## an isolated pair of neutral H and Nb atoms, lowest electronic state found, positive if the Nb end is positive
scalar-relativistic r2SCAN results
dipole moment at a separation of 1.2 Å: 1.18 D
dipole moment at a separation of 1.3 Å: 1.31 D
dipole moment at a separation of 1.4 Å: 1.45 D

## the third transition state in the aqueous cleavage of the Si-Si bond of SiH(GeH3)2-SiH3 (a cluster model of SiGe) by F⁻, 3 further explicit waters, etchant at 1 mol/L, associative path; at this point: Si-O forms and H transfer
B3LYP-D4/C-PCM results
Si-Si bond distance (bond to the leaving group): 4.520 angstrom
magnitude of the imaginary vibrational frequency: 849 1/cm
length of the forming Si–O bond: 2.136 angstrom
angle between the incoming and leaving groups at the reaction center: 37 °

## bixbyite In2O3 in Ia-3, interstitial H, charge +1, C1 symmetry
RPBE at r2SCAN's lattice results
hydrogen–oxygen bond distance in the defect center: 0.997 angstrom
H...O separation between the hydrogen of the defect and the closest acceptor it points towards: 1.745 angstrom

## Al(C2H5)2Cl adsorbed on Al/Rh-terminated RhAl(110)
optB88-vdW//rev-vdW-DF2 results
remark: the same calculation in rev-vdW-DF2 missed its lab check
adsorption energy E_ads (negative = bound): -1.77 eV
formation energy ΔEf with respect to solid aluminum and gaseous CH4, HCl and H2: -0.27 eV

## β-Si3N4(0001) substrate with reactive-site densities of 6.0 NH2/nm² and 6.0 NH/nm², reaction N-MoF5* + NH3 → N-MoF4(NH2)* + HF (co-reactant's ligand exchange; following N-H* + MoF6 → N-MoF5* + HF; the grafted Mo is bonded to one N of the surface; one surface proton has also moved), in-plane supercell area 1.50 nm²
RPBE//r2SCAN+rVV10 results
remark: r2SCAN+rVV10 missed its lab check on barriers; the saddle may be that of another motion
Ea from the adsorbed state: 0.79 eV
transition state energy with respect to the isolated reactants: 0.83 eV
reverse reaction barrier relative to the adsorbed product state: 0.24 eV
Ea,overall incl. desorption (largest energy increase from any state to a later one): 0.83 eV

## gas-phase EI fragmentation pathway C2F5CN + e⁻ → [C2F5]⁺ + CN + 2e⁻, parent molecule: pentafluoropropionitrile
CCSD(T)//ωB97X-D3(BJ) results
0 K thermochemical threshold energy: 13.99 eV

## Mo_2 on single-layer MoTe2, unreacted with the surface
PBEsol results
remark: the same calculation in r2SCAN+rVV10 missed its lab check; rests on an intact structure that is metastable against reacting with the surface
energy of the heaped or upright form less the flat-lying form: 0.30 eV

## W_Al substitutional defect at the (101) symmetric [010]-tilt grain boundary in θ-CuAl2, area per solute atom of 0.92 nm²
r2SCAN results
remark: not checked against measurements; a lower structure of the clean boundary exists
segregation energy at the most stable site, relative to a substitutional site in bulk CuAl2 (negative = favorable segregation): -0.19 eV

## clean copper (111) surface, reaction Ru(EtCp)(NC4H4) → Ru(EtCp)* + NC4H4* (Ru(EtCp)(NC4H4) = (ethylcyclopentadienyl)(pyrrolyl)ruthenium), in-plane cell area 0.88 nm²
optB88-vdW//r2SCAN+rVV10 results
remark: r2SCAN+rVV10 missed its lab check on barriers
TS energy relative to separated reactants: -0.17 eV

## reaction [CrCl2(H2O)4]⁺(aq) ⇌ [CrCl2(OH)(H2O)3](aq) + H⁺(aq)
r2SCAN-D4/SMD//B3LYP-D4 with no outer waters and a literature proton hydration energy results
remark: the same calculation in ωB97M-V/SMD missed its lab check; the method's mean absolute error on like measurements is 4.0 log units
pK_a at 25 °C: 2.4

## aqueous SiF3-OSi(OH)3 + H2F3⁻ reaction (Si–O cleavage, SiO2 cluster model), 3 additional explicit H₂O, etchant at 1 mol L⁻¹, associative reaction path
ωB97M-V/C-PCM//B3LYP-D4 results
remark: this method missed its lab check
free energy of activation ΔG_act (25 °C, max. rise from reactants or any prior minimum): 23.4 kJ mol⁻¹
base-10 logarithm of the per-bond Eyring rate in s⁻¹ at 25 °C and an etchant concentration of 1 mol L⁻¹: 8.7

## hydroxylated (-111) surface of monoclinic HfO2 with 2.3 terminal and 2.3 bridging OH groups per nm², intact adsorbed (3-aminopropyl)triethoxysilane, coverage = 0.76/nm2
r2SCAN on r2SCAN+rVV10 geometries results
remark: partly dissociated, with a bond stretched by over 18%; a bond of the surface opens
vacuum level (VL) shift due to the adsorbate, referenced to the adsorbate-free surface: -0.81 eV

## gaseous InMe2(SiCl3)⁺, doublet, cation of: dimethyl(trichlorosilyl)indium
ωB97X-D3(BJ) results
distance from the indium centre to a ligand carbon atom: 2.092 angstrom
In–Si interatomic distance: 2.881 angstrom
carbon–indium–carbon angle: 166 °
bond angle ∠(C–In–Si): 97 °

## amorphous phase of In-Ga-Zn-O with 4:1:1 cation stoichiometry, O atom (bonded to 2 In and 1 Ga; 3.12 Å from the defect) at an O vacancy holding one H (charge +1; as H on metal; the missing O was bonded to 3 In and 1 Ga; nearest metals In at 2.2 Å, In at 2.2 Å, In at 2.3 Å, Ga at 2.4 Å and In at 3.1 Å)
HSE06 on r2SCAN geometries results
remark: such values missed their lab check; a learned potential made the glass
oxygen-17 quadrupolar coupling C_Q: 5.19 MHz

## hydroxyl-covered m-ZrO2(-111) with terminal OH at 2.3/nm², bridging OH at 2.3/nm² and H2O at 2.3/nm², surface O atom (bonded to 4 Zr; 3.2 Å below the surface's top heavy atom; one of 6 alike)
PBEsol ΔSCF on r2SCAN+rVV10 geometries results
remark: its lab check passed, but had no case like this
binding energy Eb of the oxygen 1s level with respect to the vacuum level on a scale anchored to one measured peak: 535.09 eV
binding energy offset of the oxygen 1s photoemission peak from the substrate's own peak: 0.43 eV

## atomic F adsorbed on 4H-SiC(0001), with one H on each top Si atom, coverage 1.02 per nm²
r2SCAN+rVV10 results
remark: at best metastable, as a reacted form is lower in r2SCAN+rVV10; a bond of the surface opens
Bader charge on the adsorbate (net, positive for electron loss): -0.88 e
vacuum level shift ΔE_vac due to adsorption: 0.14 eV
modulus of the adsorbate's Hirshfeld-projected spin magnetic moment: 0.02 μB

## clean (100) surface of TiN, N atom (bonded to 2 C and Zr) of intact adsorbed Zr(NMe2)4, coverage = 0.86/nm2
r2SCAN+rVV10 results
d_min(N–C): 1.44 angstrom
largest bond length d(N–C): 1.45 angstrom
length of the N–Zr bond: 2.12 angstrom
vertical distance above the highest heavy atom of the adsorbate-free surface: 4.5 angstrom

## anatase TiO2, substitutional iron impurity at the titanium site (FeTi), lowest-energy structure taken separately for each charge
r2SCAN results
remark: the supercell may bias an open shell's anisotropy; not checked against measurements
dE_f/dε for biaxial strain in the (001) plane, tension positive, q = 0: -53 meV/%
strain derivative of the defect formation energy under uniaxial tension along [100], charge state 0: -21 meV/%

## cleavage of the Si–O bond by aqueous F⁻ in the SiF3-OSi(OH)3 cluster model of SiO2, 3 additional explicit H₂O, etchant at 1 mol L⁻¹, associative reaction path
PBE0-D3(BJ)/SMD//B3LYP-D4 results
remark: this method missed its lab check; the change with temperature is unreliable
base-10 logarithm of the per-bond Eyring rate in s⁻¹ at 80 °C and an etchant concentration of 1 mol L⁻¹: 6.2

## a-SiC:H with 42 at.% H (modeled as Si40C44H60), reaction Si-Si + H2 → Si-H + H-Si of one molecule with one Si-Si bond, minimum from a search over such bonds
PBE0-D3(BJ) on r2SCAN+rVV10 geometries results
remark: barely checked against measurements; the glass is a bond-switching model; probably about 0.2 eV too low, to judge by coupled cluster on molecules
TS energy (relative to the isolated molecule and bare glass): 1.56 eV

## PH3 adsorbed on Mo/N-terminated β-Mo2N(001)
rev-vdW-DF2 results
nearest-neighbour P_ads–Mo_surf distance: 2.48 angstrom
d_P–H of the adsorbed species: 1.43 angstrom

## one B atom filling a single Ni vacancy 0.7 Å beneath the Si-terminated (111) facet of NiSi2
RPBE on rescaled rev-vdW-DF2 geometries results
remark: the same calculation in rev-vdW-DF2 missed its lab check on pure metals
substitution energy ΔE_sub (B source: BH3 gas minus 3/2 H2, Ni sink: bulk ferromagnetic Ni): 1.88 eV
solute segregation energy (zero at the corresponding site 3.8 Å deep, negative where this site is more stable): -0.39 eV

## hydroxylated α-cristobalite SiO2(101) with 4.9 single silanols per nm², reaction O-SiPh(OMe)2* + H → O-SiPh(OMe)* + MeOH (ligand's removal by a hydrogen atom; following O-H* + SiPh(OMe)3 → O-SiPh(OMe)2* + MeOH; the grafted Si is bonded to one O of the surface), in-plane supercell area 1.63 nm²
rev-vdW-DF2//r2SCAN+rVV10 results
remark: not checked against measurements
reaction energy with both reactants and products at infinite separation: 0.80 eV

## LuSi in Cmcm, no. 63, hop of a host Lu atom into an adjacent Lu vacancy, jump distance 3.43 Å, fractional displacement (0, -0.28, -0.5)
r2SCAN results
remark: not checked against measurements
activation barrier for the jump: 3.02 eV

## Y single atom + V_S(top) + V_S(bottom), nearest pair, in free-standing 1T-SnS2 monolayer, landing site, 46 atoms in the sheet supercell
HSE06+rVV10 on r2SCAN+rVV10 geometries results
highest occupied molecular orbital (HOMO) energy with respect to the vacuum on the atom's side of the sheet: -5.66 eV
lowest unoccupied eigenvalue aligned to the electrostatic vacuum potential on the atom's side: -4.78 eV

## gas-phase reaction ZrCp2Me2 + HF → ZrCpMe2F + CpH
transition-state theory on PBE0-D3(BJ) results
remark: not checked against measurements; the barrier from the reactants' complex may be much higher
log10 of the pseudo-first-order rate coefficient (s⁻¹) at 200 °C under 100 Pa of the co-reactant: -3.8
log10 of the pseudo-first-order rate coefficient (s⁻¹) at 300 °C under 100 Pa of the co-reactant: -2.5
log10 of the pseudo-first-order rate coefficient (s⁻¹) at 400 °C under 100 Pa of the co-reactant: -1.7

## c-BN, hydrogen interstitial (H_i)
HSE06 results
remark: a charge may not be stable; the host's gap may be too narrow; not checked against measurements
(+/0) donor level above the valence band: 3.92 eV
(+/0) donor level below the conduction band: 1.87 eV
(0/-) acceptor level above the valence band: 3.93 eV
(0/-) acceptor level below the conduction band: 1.86 eV

## amorphous In-Ga oxide (In:Ga = 1:1), In atom (neighbours O at 2.09, 2.14, 2.14, 2.19 and 2.28 Å; nearest metal In at 3.03 Å; 3.03 Å from the defect) at interstitial H (charge +1; as a hydroxyl; nearest metals In at 2.6 Å, In at 2.7 Å, In at 2.7 Å, In at 3.0 Å and Ga at 3.0 Å)
LAK ΔSCF on r2SCAN geometries results
remark: not checked against measurements; a learned potential made the glass; includes a lasting rearrangement of the glass; without the cell's charged background, about 0.2 eV higher per unit of positive charge
In 3d XPS binding energy shift vs. the mean over In atoms in the defect-free film: 0.74 eV

## clean (10-10) surface of AlN following HF adsorption to a coverage of 9.7 molecules/nm², reaction HF(g) → HF(surface, split or whole), 0.93 nm² slab cell
RPA@PBEsol//r2SCAN+rVV10 results
remark: not checked against measurements; a rebuilt layer, which a real surface needn't reach
mean energy of reaction for building up this coverage from zero: -2.64 eV

## ZnInGaO4 in R3m, no. 160, silver interstitial (Ag_i)
HSE06 results
remark: a lower state may be missing; this method missed its lab check on levels
emission FWHM at room temperature for electron capture in charge state +2: 0.63 eV

## amorphous indium zinc oxide with an atomic In:Zn ratio of 2:1, In atom (neighbours O at 2.09, 2.11, 2.16, 2.20 and 2.25 Å; nearest metal In at 3.20 Å; 3.62 Å from the defect) at an O vacancy holding one H (charge 0; as H on metal; the missing O was bonded to 3 In; nearest metals In at 2.0 Å, In at 2.0 Å, In at 2.7 Å, In at 3.4 Å and In at 3.5 Å)
r2SCAN results
remark: a learned potential made the glass; it may ionize in a larger cell; this form is never the stable one in HSE06
local s spin magnetization inside the PAW sphere: 0.002 electrons
p-orbital spin population in the atom's PAW sphere: 0.001 electrons
d-orbital spin population in the atom's PAW sphere: 0.001 electrons

## (100) slab in vacuum with 6 cation layers cleaved from bulk θ-Al2O3 (space group C2/m), indexed on a 11.8 × 2.9 × 5.6 Å cell, 2×1 cell, with 2 × (O replaced by 2 F) on each face per 33 Å² cell
r2SCAN+rVV10 results
remark: not checked against measurements
mean F–cation distance for F atoms bonded to 1 cation at the surface: 1.65 angstrom
average net Bader charge of F with 1 cation neighbor at the surface: -0.84 e
average surface M–F_2c bond length: 1.82 angstrom
average Bader charge of 2-fold coordinated surface F: -0.88 e
average surface M–O_3c bond length: 1.76 angstrom
average Bader charge of 3-fold coordinated surface O: -1.64 e